Within r2SCAN, C substituting for O, with H added, near the a-HfO2/a-InGaZnO4 interface (at a depth of 3.1 Å in amorphous InGaZnO4 from interface 1) (remark: one site in one model; includes a wider rearrangement of the stack; its depth differs with its charge; the passivant doesn't stay bonded at the defect; not checked against measurements) is found to have a binding energy Eb referenced to an isolated H atom, positive for a bound state, with the defect charge unchanged at +4 of 2.53 eV and a binding energy Eb referenced to an isolated H atom, positive for a bound state, with the defect charge unchanged at +3 of 2.95 eV.

Within HISS, Au on Si's site with added H near the interface of SiO2 on Si(001) (3.6 Å into the Si from interface 1) (remark: one site in one model; not checked against measurements) is found to have a binding energy Eb with respect to a free H atom (EF at the Si CBM, Eb > 0 if bound) of 2.24 eV.